DFT results

orthorhombic Rb2P3 (Fmmm, no. 69) was studied in PBE, where its K_0 equals 15 GPa.

When GaN (P63mc) is measured, the bulk modulus is 188 GPa (hexagonal). wurtzite GaN (P63mc) was studied in PW91, where its K_0 equals 185 GPa.

Within MACE-MPA-0 (machine-learned potential), trigonal Zn2SSe (P3m1, no. 156) is found to have a K_0 of 63 GPa.

Within MACE-MPA-0 (machine-learned potential), trigonal Ta3Nb3C2As4 (P-3m1, no. 164) is found to have a K_0 of 176 GPa.

Within EAM (force field), cubic CoPtAl (F-43m, no. 216) is found to have a K_0 of 167 GPa.

Within SevenNet-l3i5 (machine-learned potential), orthorhombic CrMoC2 (Pmm2, no. 25) is found to have a K_0 of 401 GPa.

rhombohedral Hg2AsCl (R3m, no. 160) was studied in SevenNet-0 (machine-learned potential), where its K_0 equals 27 GPa.

Within rigid-ion Morse (force field), orthorhombic MgCoO2 (Pmc2_1, no. 26) (remark: not the ground state) is found to have a K_0 of 117 GPa.

Within PBEsol, orthorhombic Ga3PAs2 (Imm2, no. 44) is found to have a K_0 of 74 GPa.

Within Stillinger-Weber (force field), tetragonal CdZn4S5 (I-4m2, no. 119) is found to have a K_0 of 75 GPa.

Ni3SeO6 (R3) was studied in PBEsol (remark: not the ground state), where its K_0 equals 194 GPa.

Within PET-OMat-S (machine-learned potential), FeCo3Ni3Ge (P4mm) is found to have a K_0 of 154 GPa.

Within GFN1-xTB (tight binding), trigonal In3GaN4 (P3m1, no. 156) is found to have a K_0 of 81 GPa.

Within PBEsol, cubic PtInAl (F-43m, no. 216) is found to have a K_0 of 124 GPa.

B2 ScAl (Pm-3m, no. 221) was studied in PBE, where its K_0 equals 77 GPa.

Within PBEsol, hexagonal LaPd2Si3 (P6/mmm, no. 191) is found to have a K_0 of 133 GPa.